Computed values

Within DFT-r2SCAN, wurtzite AlN doped with 50% Y on the cation sites (zero stress, one Al₂₄Y₂₄N₄₈ special quasirandom structure (SQS)) is found to have a clamped static relative permittivity perpendicular to the c axis of 11.65 and a c-axis static dielectric constant, strain-clamped of 16.35.
Within rev-vdW-DF2//r2SCAN+rVV10, tricarbonyl(trimethylenemethane)ruthenium adsorbed on a full inhibitor layer of butylphosphonic acid (bound by BuPO3H2 + OH* → PC4H10O3* + H2O; 1.4 per nm²), less one molecule per cell, on amorphous WO3 with 4.1 OH per nm² (a model of tungsten's native oxide) (1.46 nm² cell) (remark: not checked against measurements; one patch of a glass that a learned potential made) is found to have a non-dissociative adsorption energy (negative if bound) of -0.62 eV.